r2SCAN + SOC gives Ni3Ti-type TiPd₃ (r2SCAN-relaxed structure) a ballistic-limit conductance per cross-sectional area, current crossing the (0001) plane of 0.248 ×10¹⁵ S/m², a ballistic-limit conductance per cross-sectional area, current crossing the (10-10) plane of 0.174 ×10¹⁵ S/m², a ballistic-limit conductance per cross-sectional area, current crossing the (11-20) plane of 0.176 ×10¹⁵ S/m² and a ballistic-limit conductance per cross-sectional area, current crossing the (10-11) plane of 0.191 ×10¹⁵ S/m².

HSE06 hybrid DFT predicts that Nb₃Be₂ (#127) (remark: not checked against measurements) has a ballistic-limit conductance per cross-sectional area, current crossing the (001) plane of 0.860 ×10¹⁵ S/m², a ballistic-limit conductance per cross-sectional area, current crossing the (100) plane of 0.707 ×10¹⁵ S/m², a ballistic-limit conductance per cross-sectional area, current crossing the (110) plane of 0.646 ×10¹⁵ S/m², a ballistic-limit conductance per cross-sectional area, current crossing the (101) plane of 0.843 ×10¹⁵ S/m², a ballistic-limit conductance per cross-sectional area, current crossing the (111) plane of 0.820 ×10¹⁵ S/m² and a direction-averaged specific Sharvin conductance of 0.759 ×10¹⁵ S/m².

HSE06 hybrid DFT gives α-ThSi2-type lanthanum digermanide (r2SCAN-relaxed structure) a ballistic-limit conductance per cross-sectional area, current crossing the (001) plane of 0.427 ×10¹⁵ S/m², a ballistic-limit conductance per cross-sectional area, current crossing the (100) plane of 0.353 ×10¹⁵ S/m², a ballistic-limit conductance per cross-sectional area, current crossing the (110) plane of 0.379 ×10¹⁵ S/m², a ballistic-limit conductance per cross-sectional area, current crossing the (101) plane of 0.367 ×10¹⁵ S/m² and a ballistic-limit conductance per cross-sectional area, current crossing the (111) plane of 0.386 ×10¹⁵ S/m².

HSE06 hybrid DFT gives rock-salt SnAs (Fm-3m) (remark: not checked against measurements) a ballistic-limit conductance per cross-sectional area, current crossing the (001) plane of 0.693 ×10¹⁵ S/m², a ballistic-limit conductance per cross-sectional area, current crossing the (110) plane of 0.794 ×10¹⁵ S/m², a ballistic-limit conductance per cross-sectional area, current crossing the (111) plane of 0.840 ×10¹⁵ S/m² and a direction-averaged specific Sharvin conductance of 0.781 ×10¹⁵ S/m².